With r²SCAN molecular dynamics, we obtain for one impact of a neutral 25 eV Ar atom on ML WSe2 (incident along the normal, on a line that passes 0.51 Å from Se at the top and 1.48 Å from W 1.7 Å below the top, slab at 0 K, depths below the host's highest atom, negative above it) (remark: one trajectory, not a mean) a depth of the projectile (at 42.4 fs) of -1.35 Å, a depth of the projectile (at 54.7 fs) of -1.72 Å, a depth of the projectile (at 66.8 fs) of -2.23 Å, a depth of the projectile (at 78.3 fs) of -2.78 Å, a depth of the projectile (at 89.5 fs) of -3.34 Å and a depth of the projectile (at 100.7 fs) of -3.90 Å.
With rev-vdW-DF2, we obtain for CH2OH* on Rh(111) bearing 2.5 pre-adsorbed N,N′-dimethylacetamidinate (Me-amd) ligands per nm² (1.57 nm² cell, Me-amd: N,N'-dimethylacetamidinate) (remark: this method missed its lab check on clean surfaces) a formation energy (against CH4(g), H2O(g) and H2(g)) of 0.92 eV.
Calculations on the reaction Si3H8(g) + H* → Si2H5* + SiH4(g) (exchange with a surface group; the molecule's Si atom gives one of its own H atoms to the leaving group, and takes the surface's) at a surface Si atom on H-covered Si(111) (1.15 nm² cell) with transition-state theory on r²SCAN+rVV10 (remark: not checked against measurements) yield a log10 of the rate of crossing the barrier in s⁻¹ (from the gas at 1 Torr, per free site, 400 °C) of -9.9, a log10 of the rate of crossing the barrier in s⁻¹ (from the gas at 1 Torr, per free site, 600 °C) of -7.2, a log10 of the rate of crossing the barrier in s⁻¹ (from the gas at 1 Torr, per free site, 800 °C) of -5.5, a log10 of the rate of crossing the barrier in s⁻¹ (from the gas at 1 Torr, per free site, 1000 °C) of -4.3, a log10 of the rate constant of crossing the barrier in s⁻¹ (from the adsorbed state, 400 °C) of -0.7 and a log10 of the rate constant of crossing the barrier in s⁻¹ (from the adsorbed state, 600 °C) of 2.2.
Calculations on a Zn atom (bonded to 4 O; 2.45 Å from the defect) at interstitial H (charge -1; as a hydroxyl; nearest metals Zn at 2.5 Å, Zn at 2.6 Å, Zn at 3.0 Å, Ga at 3.0 Å and Zn at 3.2 Å) in amorphous ternary oxide containing gallium and zinc in a mole ratio of 1 to 1 with r²SCAN (remark: not checked against measurements; a learned potential made the glass; metals trap two of the electrons; without the cell's charged background, about 0.2 eV higher per unit of positive charge; with the core hole its sign may differ) yield an initial-state Zn 1s binding-energy shift (relative to its element's mean in the defect-free film) of 0.46 eV and an initial-state Zn 1s binding-energy shift (relative to the same atom without the defect) of 0.15 eV.